Simulation summary

r²SCAN gives NbScSr2O6 (#123) (remark: doubtful) a CBM effective mass of 0.46 m_e. PBEsol gives Mg2Zn3S4Se (R3m) a CBM effective mass of 0.17 m_e. r²SCAN+rVV10 gives PbCaF4 (#166) a CBM effective mass of 0.58 m_e. PBEsol gives BeHgZn2Te4 (Pm) a CBM effective mass of 0.09 m_e. PBEsol predicts that HfSi3O8 (P3m1) has a CBM effective mass of 0.66 m_e. LDA predicts that rutile HfO2 ((001) plane strained biaxially by +1.6%, remaining dimensions unchanged) has a CBM effective mass of 0.72 m_e. revPBE gives PtMgSr3O6 (#167) (-0.8% [1-100] uniaxial strain) (remark: doubtful) a CBM effective mass of 3.76 m_e. PBEsol gives AlInCu2O4 (#12) ((010) plane strained biaxially by +1%, remaining dimensions unchanged) a CBM effective mass of 0.49 m_e.